Crystal, Symmetry, System, Theory, E_vac − EF [eV]
tetragonal ordered Ta0.5Nb0.5Ru, P4/mmm, "(110)-oriented surface, 10.7-Å-thick slab", DFT-PBEsol, 4.63